Simulation summary

According to LDA, TiAu<sub>2</sub>Zn<sub>2</sub> (Cmcm, No. 63) has an electronic density of states near the Fermi level (within about 0.2 eV) of 0.420 states/eV per atom. At the r²SCAN+SOC level, the (010) surface of Ta5Rh (Cmmm) (20.3 Å film) shows an electronic density of states near the Fermi level (within about 0.2 eV) of 0.821 states/eV per atom. According to HSE06, the Hf<sub>2</sub>TiSi<sub>2</sub>(100) surface (P4/mbm, No. 127) (10.1 Å thin film) has an electronic density of states near the Fermi level (within about 0.2 eV) of 0.623 states/eV per atom. At the LDA level, the Hf<sub>4</sub>AlC<sub>2</sub>Se(11-20) surface (P-6m2, No. 187) (5.0 Å thin film) shows an electronic density of states near the Fermi level (within about 0.2 eV) of 0.612 states/eV per atom. According to MS1, the Y<sub>2</sub>Ni<sub>3</sub>(110) surface (Cmce, No. 64) (8.8 Å thin film) has an electronic density of states near the Fermi level (within about 0.2 eV) of 0.793 states/eV per atom. At the PBEsol level, the NbRuNiAl(100) surface (I-4m2, No. 119) (4.0 Å thin film) shows an electronic density of states near the Fermi level (within about 0.2 eV) of 0.766 states/eV per atom. According to r2SCAN, the (0001) surface of Ca2IrZn6 (P-3m1) (11.9 Å film) (remark: doubtful) has an electronic density of states near the Fermi level (within about 0.2 eV) of 0.437 states/eV per atom. According to HISS, PdGaAl (I4mm, No. 107) has an electronic density of states near the Fermi level (within about 0.2 eV) of 0.182 states/eV per atom and a mean Fermi speed of 13.11 10⁵ m/s. According to LDA, a nanosheet of SiTe (P-3m1, No. 164) (2-layer) has an electronic density of states near the Fermi level (within about 0.2 eV) of 0.146 states/eV per atom. According to LDA, a slab cut parallel to the (100) plane of CaScSe<sub>2</sub> (parent-cubic {110} orientation, thickness of about 8 Å, with replacement of the outermost calcium by barium) has an electronic density of states near the Fermi level (within about 0.2 eV) of 0.512 states/eV per atom. At the r2SCAN level, Zr3Au2Zn4 (C2/m) shows an electronic density of states near the Fermi level (within about 0.2 eV) of 0.629 states/eV per atom. At the r²SCAN+rVV10 level, the HfTiCu(110) surface (P4/nmm, No. 129) (8.6 Å thin film) shows an electronic density of states near the Fermi level (within about 0.2 eV) of 1.135 states/eV per atom. At the HSE06 level, a slab cut parallel to the (10-10) plane of Mn<sub>3</sub>Cu<sub>4</sub>Ge<sub>2</sub> (about 12 Å thick, orientation given in the ordered crystal's axes, with nickel in place of the outermost copper) shows an electronic density of states near the Fermi level (within about 0.2 eV) of 0.325 states/eV per atom, a spin polarization near E<sub>F</sub> of -22.31 % and a largest single-site spin moment (m<sub>max</sub>) of 4.152 μB. At the HISS+SOC level, PtB (I4/mmm, No. 139) shows an electronic density of states near the Fermi level (within about 0.2 eV) of 0.071 states/eV per atom. At the HISS level, the TaCo<sub>6</sub>Ge<sub>6</sub>(10-11) surface (P6/mmm, No. 191) (11.2 Å thin film) shows an electronic density of states near the Fermi level (within about 0.2 eV) of 0.281 states/eV per atom. According to r2SCAN, the Mg<sub>2</sub>PtSn(0001) surface (P6<sub>3</sub>/mmc, No. 194) (4.2 Å thin film) (remark: doubtful) has an electronic density of states near the Fermi level (within about 0.2 eV) of 0.356 states/eV per atom. At the PBEsol level, the (100) surface of Sc3GeN (P4/mbm) (12.2 Å film) shows an electronic density of states near the Fermi level (within about 0.2 eV) of 0.961 states/eV per atom. According to r2SCAN, the Zr<sub>2</sub>RuPd(110) surface (P4/mmm, No. 123) (4.6 Å thin film) has an electronic density of states near the Fermi level (within about 0.2 eV) of 0.667 states/eV per atom. At the PBEsol level, the (10-10) surface of In2Sn7 (P-31m) (9.8 Å film) shows an electronic density of states near the Fermi level (within about 0.2 eV) of 0.463 states/eV per atom. At the HSE06 level, the LaTa<sub>2</sub>Fe<sub>3</sub>(110) surface (P4/mmm, No. 123) (4.3 Å thin film) shows an electronic density of states near the Fermi level (within about 0.2 eV) of 0.481 states/eV per atom, a spin polarization near E<sub>F</sub> of -33.58 % and a largest single-site spin moment (m<sub>max</sub>) of 2.675 μB. According to LDA (VWN), the MgCu<sub>5</sub>(110) surface (C2/m, No. 12) (10.0 Å thin film) has an electronic density of states near the Fermi level (within about 0.2 eV) of 0.343 states/eV per atom. At the r²SCAN+D3(BJ)-ATM level, Hf2Ta2NbC5 (I4/mmm) shows an electronic density of states near the Fermi level (within about 0.2 eV) of 0.283 states/eV per atom. According to optPBE-vdW, the Co<sub>2</sub>Ni<sub>2</sub>Cu(10-10) surface (P-3m1, No. 164) (4.3 Å thin film) has an electronic density of states near the Fermi level (within about 0.2 eV) of 1.286 states/eV per atom, a spin polarization near E<sub>F</sub> of -75.96 % and a largest single-site spin moment (m<sub>max</sub>) of 1.858 μB. According to rev-vdW-DF2, the Ga<sub>2</sub>SbS<sub>4</sub>(100) surface (I4/m, No. 87) (10.8 Å thin film) has an electronic density of states near the Fermi level (within about 0.2 eV) of 0.656 states/eV per atom.